| Crystal | Symmetry | Case | Theory | Remark | Result |
|---|---|---|---|---|---|
| Al4CN2Se | I-42m, #121 | - | mBEEF | - | calculated direct band gap 1.014 eV |
| ScTiCo2 | P4/mmm | - | LDA | - | electronic density of states near the Fermi level (within about 0.2 eV) 0.971 states/eV per atom; average Fermi velocity 2.673 10⁵ m/s; highest spin magnetic moment among all atomic sites 0.000 μ_B |
| V5Ru3 intermetallic | P4/mmm, #123 | +2.25% (001) biaxial strain | r²SCAN+SOC | - | volume 14 Å3/atom |
| calcium pentafluoroaluminate | Immm, #71 | - | SevenNet-0 (machine-learned potential) | - | bulk modulus 79 GPa |
| Ti2Nb5 | R-3m | - | LDA | - | electronic density of states near the Fermi level (within about 0.2 eV) 1.744 states/eV per atom |
| MgGa2 intermetallic | I4/mmm, #139 | - | LDA | - | electronic density of states near the Fermi level (within about 0.2 eV) 0.370 states/eV per atom |
| LiMgPtBi | F-43m | - | MACE-MPA-0 (machine-learned potential) | without LO-TO splitting | maximum zone-center phonon frequency (no LO-TO splitting) 249 cm⁻¹ |
| CaAgPb2 intermetallic | P4/nmm, #129 | - | PET-MAD-S 1.6 (machine-learned potential) | - | lowest zone-center optical phonon frequency (negative if imaginary) 19.84 cm⁻¹ |